DFT results

RPBE predicts that Ti substituting for Si at the asymmetric 82° grain boundary (-1 3 -2)/(-1 0 1) in C54 TiSi2 (lowest arrangement found, 9.93 antisite atoms per nm², with a the shortest axis and c the longest) (remark: not checked against measurements; a lower structure may exist; may depend on the cell's size) has an average ΔE_seg per antisite with respect to substitution in bulk TiSi2 (negative values favor segregation) of -1.22 eV.